Task: estimate the DD-PBE0 on HSE06 geometries result for a vacancy of N in β-Si3N4 (P63/m) (charge +2, spin 1/2, on the N site with 3 Si at a mean 1.73 Å, about Cs symmetry, nucleus: N with 3 Si at 1.68 to 1.76 Å, 1.68 Å from the atom with the most spin, mean of 4 alike) (remark: this charge is never the stable one).
Answer: ¹⁴N isotropic hyperfine coupling constant 4.44 MHz, nitrogen-14 anisotropic hyperfine parameter (A∥ − a)/2 1.21 MHz, ¹⁴N nuclear quadrupole coupling constant -2.19 MHz and integrated spin magnetization in the atom's Voronoi volume 0.022 electrons